1. GaN (gallium nitride), platinum on the gallium site (Pt<sub>Ga</sub>), charge +1, spin 1, about Cs symmetry, nucleus: Ga with 4 N at 1.93 to 1.99 Å, 3.16 Å from the atom with the most spin, mean of 2 alike: HSE06 (remark: the ground state is unsure; the isotropic part lacks core polarization) Fermi contact term for ⁶⁹Ga -10.8 MHz, dipolar hyperfine coupling T(⁶⁹Ga) (A∥ = A<sub>iso</sub> + 2T) 0.48 MHz